DFT-HSE06 gives a-La2O3/a-SiO2 interface with a nearby oxygen vacancy (3-coordinated site (all La) in amorphous La2O3, 5.8 Å away from interface 2) (remark: one site in one model; the glass itself may hold the carrier; this method missed its lab check) a transition level above valence band of amorphous La2O3 (+1/0) of 4.25 eV, a transition level below conduction band of amorphous La2O3 (+1/0) of 0.48 eV, a transition level above valence band of amorphous SiO2 (+1/0) of 6.31 eV and a transition level below conduction band of amorphous SiO2 (+1/0) of 1.16 eV.